Calculated properties

We ran DFT (r2SCAN) on rhombohedral indium(III) borate (InBO3) (space group R32) and found that its formation energy is -2.2 eV/atom.

When Ruddlesden–Popper Ba3Sn2O7 is calculated with r2SCAN+rVV10, the formation energy is -2.6 eV/atom.